Computed values

| Formula | System | Theory | Result |
|---|---|---|---|
| antipolar orthorhombic (Pbca) HfO2 with Al on 6.25% of the cation sites and Nb on 6.25% of the cation sites | clamped to the polar phase's (001) plane at 0% biaxial strain, in its own lowest orientation, one quasi-random Hf28Al2Nb2O64 cell | r2SCAN+rVV10 | effective coordination number of O 3.4; mean bond length of O 2.117 Å |
| polar orthorhombic (Pca21) Hf0.5Zr0.5O2 with Ca on 6.25% of the cation sites and compensating vacancies on 3.12% of the O sites | polar-phase (111) in-plane lattice, ε∥ = +2%, this phase in its lowest-energy epitaxial orientation, single quasirandom Hf15Zr15Ca2O62 supercell | r2SCAN+rVV10 | effective coordination number of O 3.3; mean bond length of O 2.145 Å |
| antipolar orthorhombic (Pbca) Hf0.5Zr0.5O2 with La on 6.25% of the cation sites, compensating vacancies on 1.56% of the O sites and uncompensated vacancies on 3.12% of the O sites | stress-free, one quasi-random Hf15Zr15La2O61 cell | r2SCAN+rVV10 | effective coordination number of O 3.3; mean bond length of O 2.141 Å |
| tetragonal (P42/nmc) Hf0.5Zr0.5O2 with Ta on 12.5% of the cation sites and N on 6.25% of the anion sites | stress-free, one quasi-random Hf14Zr14Ta4O60N4 cell | r2SCAN+rVV10 | effective coordination number of O 3.2; mean bond length of O 2.129 Å; effective coordination number of N 3.0; mean bond length of N 2.056 Å |
| polar orthorhombic (Pca21) Hf0.75Zr0.25O2 with Si on 3.12% of the cation sites | zero pressure, one Hf23Zr8SiO64 SQS | r2SCAN+rVV10 | effective coordination number of O 3.3; mean bond length of O 2.109 Å |
| cubic rocksalt (B1) Zn0.67Mg0.33O doped with silicon on 4.17% of the cation sites, charge-balanced by vacancies on 4.17% of the cation sites | zero pressure, one Zn28Mg16Si2O48 SQS | r2SCAN+rVV10 | effective coordination number of O 5.4; mean bond length of O 2.082 Å |
| (Al,Mo)-codoped HfO2 in the non-polar Pbcn phase, with Al on 6.25% and Mo on 3.12% of cation sites | zero pressure, one Hf29Al2MoO64 SQS | r2SCAN+rVV10 | effective coordination number of O 2.8; mean bond length of O 2.057 Å |